Calculated properties

r2SCAN gives amorphous SiO2/largely crystalline HfO2 with a layer of Al-Be oxide containing 50% Al and 50% Be at a coverage of 3.6×10¹⁴ cations/cm² (remark: a learned potential made the glass; this method failed its lab check) a threshold voltage shift of 0.135 V, a thickness increase of 0.804 Å and an energy relative to the crystalline oxide, normalised per cation of 0.608 eV.